Simulation summary

## Zn6TaV3O16 (space group Cm)
HSE results
mean distance from V to its 4 nearest neighbours: 1.711 Å
mean distance from Ta to its 4 nearest neighbours: 1.854 Å